According to r2SCAN meta-GGA, Al_Cd in Cs3CdBr5 [I4/mcm] (1 out of 4) has a computed largest spacing between adjacent energy levels near the Fermi level of 3.148 eV and a computed occupied-unoccupied gap of 0.334 eV.
At the BEEF-vdW level, neutral v_Hf in HfSnO4 [I-4m2] (30-site supercell) shows a total magnetic moment per cell of 4 μB and a highest spin moment of any atom of 0.563 μB.